interface of BiScO₃ with SrSn₀.₅Ti₀.₅O₃, (001) orientation, at the in-plane lattice constant of SrSn₀.₅Ti₀.₅O₃; a dielectric-dependent hybrid with spin–orbit coupling (remark: this method failed a lab check: barrier for electrons); electron barrier from the first layer into the second: 0.560 eV
interface of SrSn₀.₅Ti₀.₅O₃ with Sr₀.₅Pb₀.₅TiO₃, (001) orientation, at the in-plane lattice constant of KTaO₃; a dielectric-dependent hybrid with spin–orbit coupling; hole barrier from the first layer into the second: -1.260 eV; calculated first layer's gap: 5.191 eV; calculated second layer's gap: 2.618 eV
amorphous Al2Ti2O7 on monolayer WS2; dielectric-dependent PBE0 (remark: a learned potential made the glass; this method failed its lab check); calculated insulator gap: 5.570 eV
P-3m1 PtS2(0001) on P-3m1 MgCl2(0001); r2SCAN+rVV10 with HSE06 band edges; valence offset (film less substrate): 3.09 eV; conduction offset (film less substrate): -2.72 eV
amorphous SiO₂/largely crystalline HfO₂ with an oxide layer whose cations are 75% Mg and 25% La; r2SCAN with HSE06's opening (remark: a learned potential made the glass); calculated slab gap: 4.878 eV
AlN (0001)/ScCu interface; DFT (r2SCAN); interface energy: 1.18 J/m²
H in an interstitial site at the interface between NiGe(212) and the Ge(001) substrate, sheet concentration of 1.55×10¹⁴ atoms/cm²; DFT (r2SCAN) (remark: the contact is strongly strained; an idealized interface; this method failed its lab check); segregation energy (from the interior of Ge): -1.48 eV; segregation energy (from the interior of NiGe): -0.59 eV; partition energy (inside NiGe less inside Ge): -0.89 eV
P3121 Se(10-10) on Cmcm BaPdS2(010); r2SCAN+rVV10 with HSE06 band edges; valence offset (film less substrate): -0.14 eV; conduction offset (film less substrate): 0.23 eV
monolayer HfS2 on In(001); r2SCAN+rVV10; unrelaxed work of separation: 0.474 J/m²; spacing: 2.997 Å; work function of the contact: 4.060 eV; change of vacuum level on adding the sheet: 1.027 eV
P-4m2 InGaP2(100) [zincblende (110)] on P-4m2 AlInP2(112) [zincblende (110)], fit 4; r2SCAN+rVV10; work of separation: 1.95 J/m²; shortest distance across: 2.37 Å; interface dipole: 0.22 eV
CoGa3 on β-Ga2O3(001); DFT (r2SCAN); interface energy: 1.05 J/m²
Sc₃InN (100) (Pm3̄m)/TaC (100) (Fm3̄m) interface; r2SCAN+rVV10; work of separation: 3.93 J/m²; shortest distance across: 2.23 Å; contact potential: -0.20 eV